First-principles data

C14 HfFe2 [P63/mmc] / DFT (PBEsol) / average transport spin polarization P (phonon scattering only) 21 % / maximum spin polarization of the phonon-limited current over all directions 30 % / magnitude of the mean phonon-limited current spin polarization 21 % / phonon-limited resistivity along the most conductive direction at 300 K 39.49 μΩ·cm
cadmium selenide (CdSe) [P3221, No. 154] / DFT (r2SCAN) / net spin moment 0.0 μB/atom
La3BiS6 [P21/m, No. 11] / DFT (r2SCAN) / net spin moment 0.0 μB/atom
Ca2LuRuO6 [P21/c, No. 14] / DFT (r2SCAN) / net spin moment 0.0 μB/atom
Ta2CrB6 [P6/mmm, No. 191] / DFT (r2SCAN) / rigidity modulus 210 GPa / Young's modulus of elasticity 502 GPa
CaVO2 [R-3m, No. 166] / r2SCAN+U / bulk elastic modulus 148 GPa
CaCd2ZnSe4 [I-4, No. 82] / Boltzmann equation in r2SCAN+rVV10 / κ_L anisotropy (max/min) at 300 K from the r²SCAN phonon BTE 1.29 / r2SCAN BTE phonon thermal conductivity κ_ph in the direction of poorest heat conduction at 300 K 1.63 W/m·K / average frequency-normalised phonon broadening at 300 K from r2SCAN including dispersion interactions 2.4 % / mean κ_lat at T = 300 K obtained by solving the phonon Boltzmann equation with r2SCAN force constants 1.95 W/m·K
ruthenium (Ru) / anisotropic Eliashberg theory in r2SCAN / r2SCAN superconducting critical temperature from the anisotropic Eliashberg equations with any spin–orbit coupling (SOC) correction applied 1.5 K